Compound; Case; Theory; Remark; d_min(O–Hf) [Å]; Length of the longest oxygen–hafnium bond [Å]; Substrate–adsorbate bond distance d(O–C) [Å]
clean m-HfO2(001); "surface O atom (bonded to 2 Hf, and to C of the adsorbate; level with the adsorbate-free surface's top heavy atom) beside intact adsorbed C2H4, coverage 0.95 × 10¹⁴ cm⁻²"; r2SCAN+rVV10; "the surface is metastable, as it has a lower form; a bond of the surface opens"; 2.07; 2.21; 1.46